Computed values

[r2SCAN] wurtzite GaN with In on 25% of the cation sites, stress-free, one quasi-random Ga36In12N48 cell, uniform polarization reversal through the layered hexagonal structure (remark: the same calculation in r2SCAN+rVV10 missed its lab check; real films switch at far lower fields): intrinsic coercive field from the maximum slope of the switching path, forward = 36.6 MV/cm, theoretical intrinsic coercivity from the steepest slope of the polarization-reversal path, backward = 36.0 MV/cm
[PBEsol] Ce-substituted Pca2₁ HfO2, 6.25% of cation sites, (111) thin film, in-plane biaxial strain +1%, one Hf30Ce2O64 quasirandom supercell, homogeneous ferroelectric switching with the path passing through the tetragonal polymorph (remark: the same calculation in r2SCAN+rVV10 missed its lab check; real films switch at far lower fields): intrinsic coercive field from the maximum slope of the switching path, forward = 15.1 MV/cm, theoretical intrinsic coercivity from the steepest slope of the polarization-reversal path, backward = 15.2 MV/cm
[r2SCAN+rVV10] wz-ZnO with a cation-site Ca concentration of 4.17%, zero stress, single Zn46Ca2O48 SQS, homogeneous polarization switching via the nonpolar h-BN-like phase (remark: this method missed its lab check; real films switch at far lower fields): intrinsic coercive field from the maximum slope of the switching path, forward = 16.8 MV/cm, theoretical intrinsic coercivity from the steepest slope of the polarization-reversal path, backward = 16.8 MV/cm
[PBEsol] Ti-substituted Pca2₁ ZrO2, 6.25% of cation sites, film orientation (001), biaxial strain +3%, one Zr30Ti2O64 SQS, switching path: uniform, via Pbcm, oxygen through the cation planes (remark: the same calculation in r2SCAN+rVV10 missed its lab check; real films switch at far lower fields): intrinsic coercive field from the maximum slope of the switching path, forward = 14.1 MV/cm, theoretical intrinsic coercivity from the steepest slope of the polarization-reversal path, backward = 14.1 MV/cm
[r2SCAN] wz-GaN with a cation-site Gd concentration of 33.3%, zero stress, single Ga32Gd16N48 SQS, homogeneous polarization switching via the nonpolar h-BN-like phase (remark: the same calculation in r2SCAN+rVV10 missed its lab check; real films switch at far lower fields): intrinsic coercive field from the maximum slope of the switching path, forward = 24.2 MV/cm, theoretical intrinsic coercivity from the steepest slope of the polarization-reversal path, backward = 25.9 MV/cm
[PBEsol] Pca2_1 Hf0.5Zr0.5O2:Sn with 6.25% Sn on the cation sublattice and 3.12% uncompensated O vacancies on the O sublattice, zero stress, one Hf15Zr15Sn2O62 SQS supercell, coherent switching path through the t-phase (remark: the same calculation in r2SCAN+rVV10 missed its lab check; the tetragonal structure is distorted; real films switch at far lower fields): intrinsic coercive field from the maximum slope of the switching path, forward = 11.7 MV/cm, theoretical intrinsic coercivity from the steepest slope of the polarization-reversal path, backward = 5.6 MV/cm
[r2SCAN] polar orthorhombic (Pca21) ZrO2 with Mg on 3.12% of the cation sites and compensating vacancies on 1.56% of the O sites, film orientation (001), biaxial strain +1%, one Zr31MgO63 SQS, switching path: uniform, via Pbcm, oxygen through the cation planes (remark: the same calculation in r2SCAN+rVV10 missed its lab check; real films switch at far lower fields): intrinsic coercive field from the maximum slope of the switching path, forward = 14.6 MV/cm, theoretical intrinsic coercivity from the steepest slope of the polarization-reversal path, backward = 14.6 MV/cm
[r2SCAN] Pca2₁ ZrO2 with 3.12% Ga on cation sites and 1.56% F on anion sites, stress-free cell, one SQS of composition Zr31GaO63F, uniform +P to -P reversal, polar ↔ spacer layers (remark: the same calculation in r2SCAN+rVV10 missed its lab check; another path to the same state is lower; real films switch at far lower fields): intrinsic coercive field from the maximum slope of the switching path, forward = 13.0 MV/cm, theoretical intrinsic coercivity from the steepest slope of the polarization-reversal path, backward = 10.3 MV/cm
[r2SCAN+rVV10] Pca2₁ Hf0.5Zr0.5O2 with 6.25% Nb on cation sites and 3.12% N on anion sites, stress-free cell, one SQS of composition Hf15Zr15Nb2O62N2, uniform +P to -P reversal, polar ↔ spacer layers (remark: this method missed its lab check; another path to the same state is lower; real films switch at far lower fields): intrinsic coercive field from the maximum slope of the switching path, forward = 14.2 MV/cm, theoretical intrinsic coercivity from the steepest slope of the polarization-reversal path, backward = 14.6 MV/cm
[LDA] wurtzite AlN with Ca on 16.7% of the cation sites and Ta on 8.33% of the cation sites, stress-free, one quasi-random Al36Ca8Ta4N48 cell, uniform polarization reversal through the layered hexagonal structure (remark: the same calculation in r2SCAN+rVV10 missed its lab check; real films switch at far lower fields): intrinsic coercive field from the maximum slope of the switching path, forward = 20.5 MV/cm, theoretical intrinsic coercivity from the steepest slope of the polarization-reversal path, backward = 18.0 MV/cm
[r2SCAN+rVV10] polar orthorhombic (Pca21) Hf0.5Zr0.5O2 with Ge on 6.25% of the cation sites, (001) film at +1% biaxial strain, one quasi-random Hf15Zr15Ge2O64 cell, uniform polarization reversal with the polar and spacer layers swapping roles (remark: this method missed its lab check; the path passes a structure below both polar states; real films switch at far lower fields): intrinsic coercive field from the maximum slope of the switching path, forward = 18.5 MV/cm, theoretical intrinsic coercivity from the steepest slope of the polarization-reversal path, backward = 19.9 MV/cm
[PBEsol] polar orthorhombic (Pca21) Hf0.5Zr0.5O2 with Ca on 3.12% of the cation sites and compensating vacancies on 1.56% of the O sites, (001) film at +1% biaxial strain, one quasi-random Zr16Hf15CaO63 cell, uniform polarization reversal with the polar and spacer layers swapping roles (remark: the same calculation in r2SCAN+rVV10 missed its lab check; real films switch at far lower fields): intrinsic coercive field from the maximum slope of the switching path, forward = 24.9 MV/cm, theoretical intrinsic coercivity from the steepest slope of the polarization-reversal path, backward = 22.3 MV/cm